## bond scission of adsorbed Al(CH3)F2 that gives Al(CH3)F* and F* on molybdenum (111)
rev-vdW-DF2 results
remark: this method puts whole depositions too far uphill
reaction energy for separately adsorbed reactants and products: 0.58 eV

## bare Co(0001), reaction Ru(tmm)(CO)3 → Ru(tmm)(CO)2* + CO* (Ru(tmm)(CO)3 = tricarbonyl(trimethylenemethane)ruthenium) at a full inhibitor layer of butanethiol (bound by BuSH → C4H9S* + ½ H2; 6.1 per nm²), less one molecule per cell,, 1.47 nm² cell
rev-vdW-DF2//r²SCAN+rVV10 results
remark: not checked against measurements; a spectator ligand has slipped on or left its metal
ΔE_rxn (separated reactants → adsorbed products): 0.50 eV

## amorphous Ta2O5 with 4.7 OH per nm², reaction O-HfCl3* + H2O → O-HfCl2(OH)* + HCl (co-reactant's ligand exchange; following O-H* + HfCl4 → O-HfCl3* + HCl; the grafted Hf is bonded to two O and one OH of the surface), 1.27 nm² cell
RPBE//r²SCAN+rVV10 results
remark: not checked against measurements; one patch of a glass that a learned potential made; other bonds change too
E_rxn (separated products vs. separated reactants): 0.26 eV
ΔE_rxn from the separated reactants to the adsorbed products, prior to desorption: 0.13 eV
product desorption energy: 0.13 eV

## a-TiO2 slab with 4.1 surface OH per nm², reaction C4H9S* + H* → BuSH at a full inhibitor layer of butanethiol (bound by BuSH + OH* → C4H9S* + H2O; 2.7 per nm²), 1.46 nm² cell
optB88-vdW//r²SCAN+rVV10 results
remark: r2SCAN+rVV10 missed its lab check on layers' densities and losses; one patch of a glass that a learned potential made; the reference surface relaxed to a lower form
reaction energy to the adsorbed products: -0.26 eV
energy of reaction to the separated products: 0.85 eV
by-product desorption energy: 1.11 eV

## a-Al2O3 slab with 7.2 surface OH per nm², reaction O-H* + Mo(NtBu)2(NMe2)2 → O-Mo(NtBu)2(NMe2)* + HNMe2 (Mo(NtBu)2(NMe2)2 = bis(tert-butylimido)bis(dimethylamido)molybdenum) at a full inhibitor layer of ethanol (bound by EtOH + OH* → C2H5O* + H2O; 5.4 per nm²), less one molecule per cell,, 1.11 nm² cell
HSE06-D3(BJ)//r²SCAN+rVV10 results
remark: not checked against measurements; one patch of a glass that a learned potential made; the slab has a lower form
ΔE_rxn (separated reactants → adsorbed products): 0.64 eV
reaction energy including product desorption, relative to the separated reactants: 0.95 eV

## clean Si(001)-2×1, reaction NH3(g) → NH2* + H* (dissociative adsorption) at facing atoms of two dimer rows (bare Si and bare Si), 2.36 nm² cell
HSE06-D3(BJ)//r²SCAN+rVV10 results
remark: not checked against measurements; the path was followed in a higher electronic state
energy of reaction from isolated reactants to product: -2.06 eV

## on Ir(211), the step Ir(cyclo-CCHCHCHCH)(CH2CHCHCH2)(a) → Ir(CH2CHCHCH2)(a) + cyclo-CCHCHCHCH(a)
optB88-vdW//rev-vdW-DF2 results
remark: this method puts whole depositions too far uphill
reaction energy for separately adsorbed reactants and products: 0.20 eV

## methyl-terminated amorphous SiO2 with residual OH (2.8 Si-CH3 and 1.4 OH per nm²), a model of SiOCH, reaction [C2H3O2]* + RuCp2 → C5H5* + [C2H3O2]Ru(C5H5) (RuCp2 = bis(cyclopentadienyl)ruthenium) at a full inhibitor layer of acetic acid (bound by AcOH + OH* → C2H3O2* + H2O; 0.7 per nm²), 1.45 nm² cell
r²SCAN+rVV10 results
remark: not checked against measurements; one patch of a glass that a learned potential made; the slab may have a lower form
reaction energy including product desorption, relative to the separated reactants: 2.81 eV

## bare Ru(0001) surface, reaction RuO4 → RuO3* + O* at a full inhibitor layer of aniline (bound by aniline → C6H6N* + ½ H2; 1.9 per nm²), less one molecule per cell,, 1.57 nm² cell
r²SCAN+rVV10 results
remark: not checked against measurements
ΔE_rxn (separated reactants → adsorbed products): -5.56 eV

## clean Si(001)-2×1 with +1.5% in-plane biaxial strain, reaction Sb (second layer) + Si (top layer) → Sb (top layer) + Si (second layer) (direct exchange between the top two layers; the two bonded atoms swap places directly, with no adatom or vacancy to help), 2.44 nm² cell
r²SCAN+rVV10 results
remark: not checked against measurements; a bare dimer is flat rather than buckled in some state; on this stretched face a flat dimer may be lower
reaction energy (ΔE_rxn): -1.10 eV

## splitting of surface-bound SiH3N(C(CH3)(NCH3))(CH3) into surface-bound SiH2N(C(CH3)(NCH3))(CH3) and one H adatom on the NiSi2(111) slab terminated by silicon
RPBE//rev-vdW-DF2 results
remark: not checked against measurements
reaction energy for separately adsorbed reactants and products: -0.84 eV

## NiAl(110) with a terrace Br coverage of 1.1 nm⁻², etch step *Al + *Br → AlBr(g) (the Al is an adatom, and takes Br from the terrace), 0.92 nm² cell
rev-vdW-DF2//r²SCAN+rVV10 results
remark: not checked against measurements
overall reaction energy to the desorbed products: 1.41 eV
reaction energy excluding product desorption: -0.92 eV
E_des of the gaseous product: 2.33 eV

## Co(CH2CHCH2)(CO)2* dissociation to Co(CH2CHCH2)(CO)* + CO* on CoSi2(111)-Si
rev-vdW-DF2 results
remark: this method puts whole depositions too far uphill
reaction energy for separately adsorbed reactants and products: -1.14 eV

## bond scission of adsorbed CHC(O)CF(O)O that gives CHC(O)CFO* and O* on copper (111)
r²SCAN+rVV10//rev-vdW-DF2 results
remark: not checked against measurements
reaction energy for separately adsorbed reactants and products: -0.47 eV

## the reaction Ta(NH2)Cl* → Ta(NH2)* + Cl* on N-terminated ε-TaN(10-11)
r²SCAN+rVV10//rev-vdW-DF2 results
remark: this method puts whole depositions too far uphill
reaction energy for separately adsorbed reactants and products: 0.25 eV

## surface reaction BN_ad → B_ad + N_ad on the Al termination of γ-TiAl(110)
rev-vdW-DF2 results
remark: not checked against measurements
reaction energy for separately adsorbed reactants and products: -0.17 eV

## hydrogenated amorphous silicon carbonitride (SiCN:H) with 39% H (modelled as Si36N22C28H54), reaction Si-C + HBr → Si-Br + H-C of one molecule with one Si-C bond, at one 1.92 Å bond picked for a low transition state, with the attacked Si bonded to 2 N and 2 C, and the leaving C to 1 H and 3 Si at angles of 93°, 102° and 146° to the bond
PBE0-D3(BJ) on r²SCAN+rVV10 geometries results
remark: the same calculation in r2SCAN+rVV10 missed its lab check on reaction energies; the glass is a bond-switching model
product-state energy with the free molecule plus empty glass as the zero of energy (negative = more stable): -1.15 eV

## I* + SiH4* → HI* + SiH3* on Si-terminated tetragonal MoSi2(112)
rev-vdW-DF2 results
remark: not checked against measurements
reaction energy for separately adsorbed reactants and products: 0.70 eV

## the reaction SiHBr* → SiH* + Br* on Si-terminated tetragonal WSi2(112)
optB88-vdW//rev-vdW-DF2 results
remark: not checked against measurements; the surface itself rearranges
reaction energy for separately adsorbed reactants and products: -0.32 eV

## reaction TiCpCl3* + H* → TiCl3* + CpH* on Al-terminated Al3Ti(110)
rev-vdW-DF2 results
remark: this method puts whole depositions too far uphill
reaction energy for separately adsorbed reactants and products: -0.21 eV

## the reaction cyclo[CH2CH2CH2CH2CHCH]* → cyclo[CH2CH2CH2CHCHCH]* + H* on Si-terminated Mo5Si3(110)
RPBE//rev-vdW-DF2 results
remark: not checked against measurements
reaction energy for separately adsorbed reactants and products: 0.43 eV

## amorphous MoO3 slab with a surface OH density of 4.1 per nm², modeling the native oxide on molybdenum, reaction O-H* + HfCp(OMe)3 → O-Hf(C5H5)(OMe)2* + MeOH (HfCp(OMe)3 = (cyclopentadienyl)trimethoxohafnium), 1.46 nm² cell
optB88-vdW//r²SCAN+rVV10 results
remark: not checked against measurements; one patch of a glass that a learned potential made
reaction energy including product desorption, relative to the separated reactants: -1.15 eV
E(separated products) − E(separated reactants), with the surface annealed: -1.32 eV

## a-HfO2 slab with 6.7 surface OH per nm², reaction O-H* + Hf(NMe2)4 → O-Hf(NMe2)3* + HNMe2 (Hf(NMe2)4 = tetrakis(dimethylamido)hafnium) at a full inhibitor layer of 3-hexyne (bound by hexyne + H* → C6H11*; 2.5 per nm²), 1.19 nm² cell
rev-vdW-DF2//r²SCAN+rVV10 results
remark: not checked against measurements; a surface atom is drawn up, over an unknown barrier; one patch of a glass that a learned potential made
ΔE_rxn (separated reactants → adsorbed products): 0.07 eV
reaction energy including product desorption, relative to the separated reactants: 0.45 eV

## CHCHCHCCH* dissociation to CHCHCH* + CHC* on TaSi2(10-12)-Si
optB88-vdW//rev-vdW-DF2 results
remark: not checked against measurements
reaction energy for separately adsorbed reactants and products: -0.75 eV

## elementary step CCHCHCCHC* → CCHCHC* + CHC* on Rh(111) at an O precoverage of 6.0 nm⁻², 1.01 nm² cell
r²SCAN+rVV10//rev-vdW-DF2 results
remark: not checked against measurements; the slab's lower magnetic state isn't used
reaction energy for separately adsorbed reactants and products: 0.55 eV

## *AlClF2 → *AlF2 + *Cl on the Al/Ir-terminated IrAl(110) facet
rev-vdW-DF2 results
remark: this method puts whole depositions too far uphill
reaction energy for separately adsorbed reactants and products: 0.07 eV

## fluorinated wurtzite ZnO(10-10) with 11.9 F/nm², ligand transfer F* + Al(C2H5)3 → C2H5* + AlF(C2H5)2, which hands C2H5 to a top Zn atom (originally bonded to 4 F and 1 O), 1.34 nm² cell
RPBE//r²SCAN+rVV10 results
remark: not checked against measurements; its electronic state is in doubt; the surface is metastable, as it has a lower form
ΔE_rxn (separated reactants → adsorbed products, before desorption): -0.70 eV
E_des of the gaseous product: 0.38 eV

## unpassivated clean InP(110) surface, reaction CBr4(g) → CBr3* + Br* (dissociative adsorption; CBr3 goes to the P atom and Br to the In atom) at two top atoms that surface each other across a trough (bare In and bare P), 1.47 nm² cell
RPBE//r²SCAN+rVV10 results
remark: not checked against measurements; its electronic state is in doubt; other bonds change too
energy of the product relative to the separated reactants: -0.49 eV

## a-Si3N4 with an areal density of 4.3 per nm² for NH2 and 4.3 per nm² for NH, reaction N-H* + Hf(NMe2)4 → N-Hf(NMe2)3* + HNMe2 (Hf(NMe2)4 = tetrakis(dimethylamido)hafnium) at a full inhibitor layer of 1,2,4-triazole (bound by triazole + NH2* → C2H2N3* + NH3; 3.4 per nm²), 1.16 nm² cell
rev-vdW-DF2//r²SCAN+rVV10 results
remark: not checked against measurements; its edge-sharing tetrahedra may be unusually reactive; one patch of a glass that a learned potential made; the slab has a lower form
ΔE_rxn (separated reactants → adsorbed products): 0.44 eV
reaction energy including product desorption, relative to the separated reactants: -0.16 eV

## the reaction IrCl3* + SiH3* → IrCl2* + SiH3Cl* on Si-terminated IrSi(011) (axes b < a < c)
optB88-vdW//rev-vdW-DF2 results
remark: this method puts whole depositions too far uphill; a bond is so stretched that an adsorbate may be little more than its pieces
reaction energy for separately adsorbed reactants and products: 0.59 eV

## the reaction Me-amd* → CH3NC(CH3)NCH2* + H* on Co/Si-terminated CoSi(100), Me-amd: N,N'-dimethylacetamidinate
rev-vdW-DF2 results
remark: not checked against measurements
reaction energy for separately adsorbed reactants and products: 0.39 eV

## *NH2NH → *NHNH + *H on the Hf/N-terminated HfN(100) facet
optB88-vdW//rev-vdW-DF2 results
remark: not checked against measurements; the program warned about an electronic state
reaction energy for separately adsorbed reactants and products: -0.43 eV